formula; system; theory; remark; shortest bond length Ni-Ni [Å]; longest bond length Ni-Ni [Å]; bond length Ni-N (to the adsorbate) [Å]
bare Ni(111); "surface Ni atom (bonded to 9 Ni, and to N of the adsorbate; 0.1 Å above the adsorbate-free surface's top heavy atom; one of 2 alike) beside the adsorbed product of the step N2H4 → NHNH2* + H* (N2H4 dissociates at a bond to H), coverage 1.20 per nm²"; r2SCAN+rVV10; the product may have lower forms; 2.40; 2.57; 1.99